DFT results

Q: What does DFT (r2SCAN) give for Zr2PdCu (P4/mmm, no. 123)?
A: The reflectance (450 nm) is 36 %, the reflectance (550 nm) is 57 %, the reflectance (633 nm) is 61 % and the reflectance (650 nm) is 61 %.